First-principles data

1. intermediate of the gas-phase ligand exchange Ni(tmeda)Cl2 + AlH3 → NiH(tmeda)Cl + AlH2Cl, triplet, with both the old and the new bonds; tmeda: tetramethylethylenediamine: ωB97M-V//ωB97X-D3(BJ) (remark: not checked against measurements) ΔH(298 K) relative to separated reactants -135.3 kJ/mol